## a-ZrSiO$_4$, reaction Si-O + H2O → Si-OH + H-O of one molecule with one Si-O bond, one 1.62 Å bond screened for low product energy, nearest neighbours 4 O for the attacked Si and 1 Si plus 2 Zr for the leaving O, whose remaining bonds lie 90° and 171° from this one
r²SCAN on r²SCAN+rVV10 geometries results
remark: barely checked against measurements; a learned potential made the glass; other bonds change too; probably about 0.2 eV too low, to judge by coupled cluster on molecules; the search is unsure in glasses with a metal; includes the molecule's move from another atom, where it may react more easily; the attacked bond doesn't fully break; a higher saddle may lie on the way
E$_a$ (from the molecule's lowest state next to the bond): 0.95 eV

## Mo(CH$_2$CHCH$_2$)$_4$* → Mo(CH$_2$CHCH$_2$)$_3$(CH$_2$CHCH)* + H* on Mo(110)
optB88-vdW//rev-vdW-DF2 results
remark: this method puts whole depositions too far uphill
reaction energy E$_{rxn}$, non-interacting separate adsorbates: -4.10 eV